DFT results

With r²SCAN ΔSCF on r²SCAN+rVV10 geometries, we obtain for a surface Hf atom (bonded to 6 O, and to O of the adsorbate; 1.6 Å below the adsorbate-free surface's top heavy atom) beside reacted CoCp(CO)2 (turned into C7H7CoNO2 (with NH2 from the slab, on Hf)) on aminated m-HfO₂(001) surface with bridging NH₂ and bridging OH coverages of 3.8 and 3.8 nm⁻², respectively (coverage 0.95 per nm²) (remark: its lab check passed, but had no case like this; the surface is metastable, as it has a lower form; other products may be lower; less sure, as electrons probably drifted into a level that the hole pulls down; less sure for a transition metal in a compound) a Hf 4f7/2 CLS relative to the substrate component of 0.02 eV and a final-state contribution to the Hf 4f7/2 core-level shift relative to the substrate peak of 0.05 eV.